Computed values

HSE06 fit to orders, Monte Carlo run on Ni3Fe8TeO18 (No. 143), transition: either finished: T_ord (fit to magnetic orders in HSE06) = 610 K